Simulation summary

## chlorine substituted for molybdenum at the (103)[010] symmetrical tilt grain boundary in C11b-structured MoSi2, replacing Mo at the most compressed boundary site, coverage of one solute atom per 0.99 nm²
r2SCAN results
remark: not checked against measurements
ΔE_seg from a substitutional site in bulk MoSi2 (negative = attractive): -0.15 eV